Calculated properties

Task: estimate the HSE06+D3(BJ) result for monoclinic InGa₃TeSeS₂ [Cm, No. 8].
Answer: formation energy per atom -0.61 eV/atom